rev-vdW-DF2 run on reaction Mo(PhEt)* + O* → Mo* + cyclo[C(CH2CH3)(O)CHCHCHCHCH]* on Mo(321), PhEt: ethylbenzene (remark: the saddle is only one stage's, and another may be higher; the barrier may be too low, as DFT didn't follow the whole path; DFT didn't follow the whole path) finished: d(Mo–C) at the transition state for the bond being cleaved = 3.03 Å, C-O bond length in the transition state (forming bond) = 1.52 Å, magnitude of the imaginary vibrational wavenumber at the saddle point, slab kept rigid = 30 cm^-1, Bader charge on the adsorbate in the transition state (net) = -1.79 e, zero-point energy correction to the forward activation energy = 0.05 eV